When the (10-10) surface plane of hexagonal intermetallic YAgPb in P-62m (13.1 Å film) is calculated with DFT (PBE), the surface energy is 1.02 J/m².

When the (100) surface plane of tetragonal potassium silver telluride KAgTe in P4/nmm (14.2 Å film) is calculated with DFT (PBE), the ionization potential is 3.51 eV.

When orthorhombic PtNiGeSi in Pmn2_1 is calculated with DFT (PBEsol), the lattice constant a is 3.536 Å, the lattice constant b is 5.437 Å, the lattice constant c is 5.886 Å, the density is 10.40 g/cm³, the mean distance to the nearest neighbour is 2.369 Å and the shortest distance between two atoms is 2.334 Å.

When the (100) surface plane of orthorhombic intermetallic Ru3Ir in Imm2 (4.0 Å film) is calculated with DFT (PBE), the work function is 4.68 eV.

When a neutral missing potassium atom (9-fold site) in rhombohedral potassium zinc arsenide K4ZnAs2 in R-3m (28-atom cell) is calculated with DFT (PBE), the calculated widest gap near the Fermi level is 0.727 eV and the calculated gap between filled and empty levels is 0.000 eV.

When the (11-20) surface plane of trigonal Cd3Se2Te in P3m1 (8.8 Å film) is calculated with HSEsol, the electron affinity is 4.01 eV.

We ran SCAN on the (111) surface of vacancy-ordered double perovskite Rb2PdCl6 in Fm-3m (17.1 Å film) (remark: doubtful: it includes the strain energy of another functional's geometry) and found that its surface energy is 0.11 J/m².

We ran r²SCAN+D3(BJ) on trigonal Pt3TeSe5 in P3m1 and found that its lattice constant a is 3.790 Å and its lattice constant c is 15.50 Å.

We ran PET-MAD-S 1.6 (machine-learned potential) on a neutral missing tellurium atom (site 5 of 7) in trigonal GeBi2Sb2Te7 in P3m1 (36-atom cell, from the pure elements) (remark: doubtful: it includes the strain energy of another functional's geometry) and found that its formation energy is 1.73 eV.

We ran DFT (PBE) on the (010) surface plane of orthorhombic lithium palladium oxide Li2PdO2 in Immm (5.7 Å film) and found that its surface energy is 0.62 J/m².

We ran PW91 on the (100) surface plane of tetragonal intermetallic RuPb2 in P4_2/mnm (10.1 Å film) and found that its work function is 3.92 eV.

When rhombohedral BiSbSeTe2 in R3m is calculated with PBE+D3(BJ), the calculated band gap is 0.18 eV.